One impact of a neutral 4 eV Xe atom on adsorbate-free Pt(111) (45° off normal, 0 K slab, initial line of flight 1.61 and 1.20 Å from two Pt atoms of the top layer, depth z positive into the slab from the outermost host atom) was studied in r2SCAN molecular dynamics (remark: one trajectory, not a mean), where its kinetic energy of the slab (at 1.3 fs) equals 0.00 eV, its kinetic energy of the slab (at 27.2 fs) equals 0.00 eV, its kinetic energy of the slab (at 53.6 fs) equals 0.00 eV, its kinetic energy of the slab (at 80.1 fs) equals 0.00 eV, its kinetic energy of the slab (at 107.2 fs) equals 0.02 eV and its kinetic energy of the slab (at 130.8 fs) equals 0.18 eV.